DFT-PBEsol run on orthorhombic MnFePtCo (space group Pmmm, No. 47) finished: first-shell Mn bond distance (max.) = 2.585 Å
DFT-PBEsol run on MoMn (space group Cmmm) finished: first-shell Mn bond distance (max.) = 3.070 Å
DFT-PBE run on monoclinic MnFeGe2 (space group P2_1, No. 4), +1.6% uniaxial strain along [100] finished: first-shell Mn bond distance (max.) = 2.928 Å, avg. transverse strain ε_T = -0.384 %
DFT-PBE run on monoclinic MnFe2Co (space group C2/m, No. 12), -2.4% uniaxial strain along [100] finished: first-shell Mn bond distance (max.) = 2.475 Å, avg. transverse strain ε_T = 0.654 %
DFT-PBEsol run on monoclinic Cd2MnZnTe4 (space group Cm, No. 8), +2% uniaxial strain along [100] finished: first-shell Mn bond distance (max.) = 2.723 Å, avg. transverse strain ε_T = -0.598 %
DFT-PBE run on orthorhombic MnCoF4 (space group Cmm2, No. 35) finished: first-shell Mn bond distance (max.) = 2.159 Å
DFT-PBEsol run on orthorhombic manganese monosulfide (MnS) (space group Cmc2_1, No. 36), -1% uniaxial strain along [001] finished: first-shell Mn bond distance (max.) = 2.329 Å, avg. transverse strain ε_T = 0.418 %
DFT-PBE run on monoclinic MnCoSb2As2 (space group Pm, No. 6), at 4 GPa finished: first-shell Mn bond distance (max.) = 2.585 Å, volumetric strain = -6.488 %
DFT-PBEsol run on monoclinic MnFe2 (space group C2/m, No. 12), -1.5% uniaxial strain along [100] (remark: doubtful) finished: first-shell Mn bond distance (max.) = 2.450 Å, avg. transverse strain ε_T = 0.286 %
DFT-PBEsol run on orthorhombic manganese(II) telluride (MnTe) (space group Cmcm, No. 63) finished: first-shell Mn bond distance (max.) = 2.883 Å
DFT-PBE run on MnFe2Co2 (space group Fmmm), -2% biaxial strain in the (001) plane finished: first-shell Mn bond distance (max.) = 2.452 Å, (001) out-of-plane strain = 1.393 %
DFT-PBEsol run on monoclinic NaLiMn3O6 (space group C2, No. 5), +1% uniaxial strain along [100] finished: first-shell Mn bond distance (max.) = 2.193 Å, avg. transverse strain ε_T = -0.172 %
DFT-PBE run on orthorhombic MnPtNi2 (space group Pmmm, No. 47) finished: first-shell Mn bond distance (max.) = 2.697 Å
DFT-PBEsol run on orthorhombic LaMnSi2 (space group Cmcm, No. 63), -2% biaxial strain in the (010) plane finished: first-shell Mn bond distance (max.) = 2.360 Å, (010) out-of-plane strain = 1.689 %
DFT-PBEsol run on orthorhombic MoMn5Ir2 (space group Amm2, No. 38), -1.6% biaxial strain in the (010) plane finished: first-shell Mn bond distance (max.) = 2.809 Å, (010) out-of-plane strain = 1.327 %
DFT-PBEsol run on Mn5O8 (space group C2/m), +1% biaxial strain in the (001) plane (remark: doubtful: this method may have relaxed the cell to another structure than the given one) finished: first-shell Mn bond distance (max.) = 2.096 Å, (001) out-of-plane strain = -0.782 %
DFT-PBEsol run on monoclinic MnRuP2 (space group P2_1/m, No. 11), -4.5% biaxial strain in the (100) plane finished: first-shell Mn bond distance (max.) = 2.279 Å, (100) out-of-plane strain = 3.977 %